Simulation summary

Ca2TlInBr5Cl (space group P1, no. 1) / optB88-vdW / reciprocal of the direction-averaged inverse hole effective mass 2.971 m_0
CsKAuP (space group P2_1/m, no. 11) / r2SCAN meta-GGA (remark: doubtful) / reciprocal of the direction-averaged inverse hole effective mass 2.259 m_0
Sr2CaI6 (space group P-62m, no. 189) / r2SCAN meta-GGA (remark: doubtful) / reciprocal of the direction-averaged inverse hole effective mass 0.879 m_0
ZnBi2TiO6 (space group R3, no. 146) / TM / reciprocal of the direction-averaged inverse hole effective mass 1.444 m_0
ordered Cs0.25Rb1.75Te (space group Pm, no. 6) / SCAN+rVV10 (remark: doubtful) / reciprocal of the direction-averaged inverse hole effective mass 1.650 m_0
TaV2MoO6 (space group R3, no. 146) / r2SCAN+rVV10 (remark: doubtful) / reciprocal of the direction-averaged inverse hole effective mass 3.757 m_0 / largest on-site spin moment 2.083 μ_B
TiSnSe4 (space group P222_1, no. 17) / DFT-LDA (remark: doubtful) / reciprocal of the direction-averaged inverse hole effective mass 1.611 m_0
Ga5Sb3Se3 (space group Pmm2, no. 25) / r2SCAN+SOC / reciprocal of the direction-averaged inverse hole effective mass 0.134 m_0
RbCs2TeF (space group P4/mmm, no. 123) / r2SCAN meta-GGA / reciprocal of the direction-averaged inverse hole effective mass 0.649 m_0
Li2CuVS3Se (space group Cm, no. 8) / r2SCAN meta-GGA (remark: doubtful) / reciprocal of the direction-averaged inverse hole effective mass 1.597 m_0
Cd2Pb2SeTe3 (space group R3m, no. 160) / DFT-LDA / reciprocal of the direction-averaged inverse hole effective mass 0.538 m_0
Rb2AcBiS4 (space group P2/m, no. 10) / r2SCAN+SOC / reciprocal of the direction-averaged inverse hole effective mass 0.807 m_0